Simulation summary

We ran transition-state theory on r2SCAN+rVV10 on a single Co adatom on one layer of pseudomorphic Au on Ru(0001) (remark: not checked against measurements; a lower route may have been missed; the added element's arrangement is assumed; the prefactor is assumed, and may be tenfold off) and found that its rate constant kex(25 °C) per path for exchange with a surface atom is 0.0081 s⁻¹, its rate constant kex(100 °C) per path for exchange with a surface atom is 6.5 s⁻¹, its rate constant kex(250 °C) per path for exchange with a surface atom is 14000 s⁻¹ and its rate constant kex(400 °C) per path for exchange with a surface atom is 930000 s⁻¹. We ran LAK with a full core hole on r2SCAN geometries on an O atom (neighbours Ga at 1.86 Å (which has 4 O), Ga at 1.98 Å (5 O), In at 2.19 Å (6 O)) in amorphous 2:1:1 indium-gallium-zinc oxide (quenched sample no. 6, free of defects, convolved with a 1 eV broadening function, energies calibrated on the observed peak of ZnO) (remark: such values missed their lab check; a learned potential made the glass) and found that its leading-edge position of the O K-edge XAS at σ_abs = 0.25 Mb is 532.22 eV, its centroid energy of the O K-edge absorption spectrum between 528 and 548 eV is 538.50 eV, its O K-edge XAS peak position (1st of 3 peaks) is 533.8 eV, its O K-edge absorption peak energy (2nd of 3 peaks) is 540.0 eV and its E_peak (O K-edge absorption, peak 3 of 3) is 546.6 eV. When polar orthorhombic Hf0.75Zr0.25O2 (space group 29) with cation-site Sr at 6.25% and compensating O vacancies on 3.12% of the O sublattice (no applied stress, Hf23Zr7Sr2O62 quasirandom supercell (one configuration), homogeneous reversal via polar-spacer layer interchange) is calculated with r2SCAN+rVV10 (remark: the band's highest image may be no saddle), the V‡ per cation site is 34.05 Å^3 and the calculated bandgap (at the transition state) is 4.19 eV. When an ordered monolayer of the phosphonic acid C6H2F5O3P (R-PO(OH)2 → RPO3H* + ½ H2, R = pentafluorophenyl) on clean Ag(111) (2.78 molecules/nm², 1 per cell) is calculated with optB88-vdW on rev-vdW-DF2 geometries (remark: not checked against measurements), the grafting energy per molecule from the vapour onto the ungrafted surface (favourable when negative) is -1.65 eV. When a shorted capacitor of polar (Pca21) HfO2 (001) between W(110) electrodes (8 cation planes thick, bcc W strained to fit the film, abrupt single-domain model, polarization counted from cubic fluorite, with 1 O added for each outermost cation at its top interface, polarized toward the top interface) is calculated with LDA on r2SCAN+rVV10 geometries (remark: not checked against measurements), the change in electron barrier height at the top interface relative to the stoichiometric interface is -0.49 eV. We ran harmonic transition-state theory on rev-vdW-DF2 on the dissociation of adsorbed SiH3N(CH3)2 into adsorbed SiH2N(CH3)2 and adsorbed H on the Si-terminated (011) surface of IrSi (b < a < c setting) precovered with 19.1 Ir per nm² (in-plane cell area 1.57 nm²) (remark: this method missed its lab check on clean surfaces' barriers; it may split as it lands; the saddle is mainly another motion than the bond's breaking; may be too fast, as any rise to the separated fragments isn't counted) and found that its base-10 logarithm of the forward reaction rate constant in s⁻¹ at 200 °C is 11.7, its base-10 logarithm of the forward reaction rate constant in s⁻¹ at 300 °C is 11.8 and its base-10 logarithm of the forward reaction rate constant in s⁻¹ at 400 °C is 11.9. We ran r2SCAN+rVV10 on the etch step H(g) → H (on the site's neighbour Ge), with the surface's Si-Ge parted (the first reaction of H• near the Si-Ge back bond of (*Ge)2SiCl2; once the site has reacted with 1 Cl2) on Cl-terminated Si0.5Ge0.5(100)-(2×1) with one Cl per dimer atom (near the site: one Ge that starts bonded to Si at 2.37, Si at 2.39, Si at 2.42 and Ge at 2.47 Å, 1.22 nm² cell) (remark: includes the strain of a crowded layer; one random arrangement of the alloy; the saddle may be that of another motion) and found that its Ge-H distance at the transition state (a bond that the reaction forms) is 3.71 Å and its lower limit of the transition-state imaginary vibrational frequency is 215 cm^-1. When rock-salt MgO with 2 B for Mg and 1 Mg vacancy in 16 formula units (lowest arrangement found, stress-free, space group Fmm2) is calculated with r2SCAN+rVV10 (remark: not checked against measurements), the avg. bond distance for Mg is 2.073 angstrom, the shortest Mg bond length is 1.962 angstrom, the Mg-site ECoN is 5.5, the maximum magnesium offset with respect to its site in the ideal structure is 0.30 angstrom, the avg. bond distance for B is 1.396 angstrom and the shortest B bond length is 1.382 angstrom.